Simulation summary

compound	space group	system	theory	remark	result
monoclinic Na₂InCrO₄	C2/m	-0.75% isotropic strain within the (001) plane	MACE-MPA-0 (machine-learned potential)	-	strain-induced change in total energy 0.904 meV per atom; average in-plane stress (σxx + σyy)/2 (tensile > 0) -1.641 GPa
Li2SbNbO6	R-3	+1% uniaxial strain along [11-20]	r2SCAN meta-GGA	doubtful: it includes the strain energy of another functional's geometry	strain-induced change in total energy 0.860 meV per atom
hexagonal La₂O₂S	-	+1.5% equibiaxial strain in (0001), other strain components zero	MACE-MPA-0 (machine-learned potential)	-	strain-induced change in total energy 5.812 meV per atom; average in-plane stress (σxx + σyy)/2 (tensile > 0) 2.981 GPa
L10 CuNi	-	+1% strain applied along the [100] axis	DFT (PBEsol)	-	strain-induced change in total energy 0.695 meV per atom; uniaxial stress (tension positive) 1.846 GPa
orthorhombic Ti₄CN₃	Pmmm	-3% isotropic strain within the (010) plane	GFN1-xTB (tight binding)	-	strain-induced change in total energy 23.63 meV per atom; average in-plane stress (σxx + σyy)/2 (tensile > 0) -14.37 GPa
monoclinic Bi₄AsTe₄I	C2/m	+1% isotropic strain within the (100) plane	PBE+D3(BJ)	-	strain-induced change in total energy 1.178 meV per atom; average in-plane stress (σxx + σyy)/2 (tensile > 0) 0.575 GPa
monoclinic ordered NbAs₀.₅P₀.₅	Cc	-0.8% isotropic strain within the (001) plane	MACE-MPA-0 (machine-learned potential)	-	strain-induced change in total energy 2.533 meV per atom; average in-plane stress (σxx + σyy)/2 (tensile > 0) -3.137 GPa
hexagonal ScAuGa	P6₃mc	+1.6% equibiaxial strain in (0001), other strain components zero	PET-MAD-S 1.6 (machine-learned potential)	-	strain-induced change in total energy 7.993 meV per atom; average in-plane stress (σxx + σyy)/2 (tensile > 0) 4.191 GPa
4H-SnS₂	-	-1.6% isotropic strain within the (0001) plane	PBE+D3(BJ)	-	strain-induced change in total energy 5.595 meV per atom; average in-plane stress (σxx + σyy)/2 (tensile > 0) -2.537 GPa
orthorhombic CoPdNi₂	Pmm2	+1.2% isotropic strain within the (010) plane	PET-OMat-S (machine-learned potential)	-	strain-induced change in total energy 3.215 meV per atom; average in-plane stress (σxx + σyy)/2 (tensile > 0) 3.501 GPa
trigonal InGa₃Se₃S	P3m1	+1.6% isotropic strain within the (0001) plane	PBE+D3(BJ)	-	strain-induced change in total energy 3.686 meV per atom; average in-plane stress (σxx + σyy)/2 (tensile > 0) 1.532 GPa
tetragonal PbBi	P4/mmm	-1% isotropic strain within the (110) plane	DFT (PBE)	doubtful	strain-induced change in total energy 0.516 meV per atom
tetragonal AgAu₂N	P4/mmm	+1% equibiaxial strain in (001), other strain components zero	HSE06+D3(BJ)	doubtful: it includes the strain energy of another functional's geometry	strain-induced change in total energy 3.811 meV per atom
karrooite (MgTi₂O₅)	Cmcm	+2% equibiaxial strain in (100), other strain components zero	rigid-ion Morse (force field)	-	strain-induced change in total energy 8.517 meV per atom; average in-plane stress (σxx + σyy)/2 (tensile > 0) 5.548 GPa
monoclinic Cd₄SSeTe₂	Pm	+2.4% isotropic strain within the (001) plane	RPBE	-	strain-induced change in total energy 5.169 meV per atom; average in-plane stress (σxx + σyy)/2 (tensile > 0) 1.338 GPa
chalcopyrite AgGaS₂	-	+2% equibiaxial strain in (001), other strain components zero	DFT (PBE)	doubtful	strain-induced change in total energy 6.521 meV per atom